Calculated properties

non-crystalline SiO2 with 4.1 surface OH groups per square nanometer, reaction [C2H2O2]H* + RuO4 → [C2H2O2]ORuO2(OH)* at a full inhibitor layer of acetic acid (bound by AcOH + OH* → C2H3O2* + H2O; 3.4 per nm²), less one molecule per cell,, 1.45 nm² periodic slab, gas held at 10 Pa; transition-state theory on optB88-vdW//r2SCAN+rVV10 (remark: not checked against measurements; one patch of a glass that a learned potential made; the slab has a lower form; with estimated vibrations); common logarithm of the net per-site reaction rate in s⁻¹ at 150 °C, competition from other reactions ignored: -9.1; common logarithm of the net per-site reaction rate in s⁻¹ at 250 °C, competition from other reactions ignored: -7.5; common logarithm of the net per-site reaction rate in s⁻¹ at 350 °C, competition from other reactions ignored: -6.3